formula & symmetry & method & remark & result \\
\hline
Ru8Si & I4/mmm & r2SCAN & - & density 11.45 g/cm³; mean distance to the nearest neighbour 2.613 Å; lattice constant a 8.016 Å; lattice constant c 3.775 Å; mean distance from the Ru site to its 12 nearest neighbours 2.667 Å \\
Sc2Y2GaSb5 & R-3m & r2SCAN & - & density 5.794 g/cm³; mean distance to the nearest neighbour 2.976 Å; lattice constant a 4.223 Å; lattice constant c 52.68 Å; mean distance from the Sb site to its 6 nearest neighbours 3.006 Å \\
Pd4In3 & I4/mmm & r2SCAN & - & density 10.31 g/cm³; mean distance to the nearest neighbour 2.746 Å; lattice constant a 3.502 Å; lattice constant c 20.23 Å; mean distance from the Pd site to its 10 nearest neighbours 2.862 Å \\
IrNiCuAl & Pmmm & r2SCAN & - & density 11.46 g/cm³; mean distance to the nearest neighbour 2.548 Å; lattice constant b 3.756 Å; lattice constant c 3.824 Å; mean distance from the Ir site to its 12 nearest neighbours 2.600 Å \\
Nb3PtS8 & P-3m1 & r2SCAN+D3(BJ) & - & density 5.231 g/cm³; mean distance to the nearest neighbour 2.451 Å; lattice constant a 3.415 Å; lattice constant c 22.96 Å; mean distance from the Nb site to its 6 nearest neighbours 2.480 Å \\
Cu2B2S3Se & Pc & HSE06 & - & density 4.543 g/cm³; mean distance to the nearest neighbour 2.034 Å; lattice constant a 5.763 Å; lattice constant b 7.223 Å; lattice constant c 5.839 Å; β of the conventional cell 103.1 ° \\
ordered Cd0.25Hg0.75S & Pmm2 & HSE06 & - & density 6.740 g/cm³; mean distance to the nearest neighbour 2.559 Å \\
ordered Zn0.75Cd0.25Se & Cm & HSE06 & - & density 5.275 g/cm³; mean distance to the nearest neighbour 2.491 Å; lattice constant a 15.22 Å; lattice constant b 4.098 Å; lattice constant c 7.119 Å; β of the conventional cell 117.7 ° \\
BaSr2MgTe4 & Imma & HSE06 & - & density 4.834 g/cm³; mean distance to the nearest neighbour 3.244 Å; lattice constant a 9.354 Å; lattice constant b 9.371 Å; lattice constant c 13.28 Å \\
ScGaBr6 & Fm-3m & r2SCAN & - & density 3.555 g/cm³; mean distance to the nearest neighbour 2.547 Å; lattice constant a 10.35 Å; mean distance from the Sc site to its 6 nearest neighbours 2.644 Å \\
Ir3Pd5 & Cmmm & r2SCAN & - & density 15.71 g/cm³; mean distance to the nearest neighbour 2.706 Å; lattice constant a 7.786 Å; lattice constant b 7.790 Å; lattice constant c 3.863 Å; shortest distance from Pd to another atom 2.712 Å \\
BeNa2GeS4 & I-4 & HSE06 & - & density 2.548 g/cm³; mean distance to the nearest neighbour 2.295 Å; lattice constant a 6.194 Å; lattice constant c 8.694 Å; mean distance from the Na site to its 4 nearest neighbours 2.785 Å \\
LiBa4Bi3O12 & Im-3m & HSE06 & doubtful: two programs disagree under PBEsol & density 7.484 g/cm³ \\
MnPt2Sb & I4/mmm & PBEsol & - & density 14.61 g/cm³; mean distance to the nearest neighbour 2.821 Å; lattice constant a 3.989 Å; lattice constant c 8.096 Å; mean distance from the Pt site to its 12 nearest neighbours 2.835 Å \\
W4CoRhAl6 & P-3m1 & r2SCAN & - & density 10.54 g/cm³; mean distance to the nearest neighbour 2.492 Å; lattice constant a 5.024 Å; lattice constant c 7.634 Å; mean distance from the Co site to its 6 nearest neighbours 2.370 Å \\
MoOCl4 & I4 & r2SCAN+rVV10 & - & density 3.081 g/cm³; mean distance to the nearest neighbour 2.093 Å; lattice constant a 8.273 Å; lattice constant c 3.997 Å; mean distance from the Mo site to its first shell of neighbours 1.695 Å \\